Calculated properties

Task: estimate the PET-OMat-S (machine-learned potential) result for trigonal ordered AlAs0.5Sb0.5 (P3m1).
Answer: bulk elastic modulus 57 GPa

Q: What does SevenNet-0 (machine-learned potential) give for rhombohedral Ni4PtSi10 (R-3m)?
A: The bulk elastic modulus is 153 GPa.